formula; space group; system; functional; remark; result
gas-phase reaction RuH2(PF3)4 → RuH(PF3)4 + H; -; -; a collision-limit estimate on ωB97M-V//PBE0-D3(BJ) with Lindemann falloff; not checked against measurements; log10 of an upper bound on the rate constant in s⁻¹ (300 °C, in 100 Pa of N2) -12.7
(0001) surface of α-quartz (SiO2) with 9.7 geminal silanol groups per nm²; -; In atom (bonded to 3 C, and to O of the surface) of intact adsorbed InMe3, surface coverage 0.70 nm⁻²; PBEsol ΔSCF on r2SCAN+rVV10 geometries; not checked against measurements; core-level In 3d5/2 binding-energy shift (relative to In bonded to 3 C in gaseous InMe3) -1.07 eV
C11b MoSi2 (112)[1-10] symmetric tilt GB with Mo on Si sites; -; solute concentration per unit boundary area: 1.22 nm⁻²; LAK + Landauer transport; "the same calculation in r2SCAN missed its lab check on pure metals' clean boundaries; may not be converged; sensitive to the cell, as the crystal has few channels"; "specific resistance added to the clean boundary's -4.3 fΩ m²; specific resistance 12.0 fΩ m²; mean electron reflection probability 58.3 %; Landauer conductance per area 0.04847 ×10¹⁵ S/m²"
4H-SiC; P6_3mc, #186; Mo_Si center, 4H phase, silicon k position, net charge +2 on the defect; DFT (r2SCAN); -; "on-site force constant of Mo (softest direction) 29.2 eV/Å²; on-site force constant of Mo (intermediate direction) 35.3 eV/Å²; on-site force constant of Mo (stiffest direction) 35.3 eV/Å²"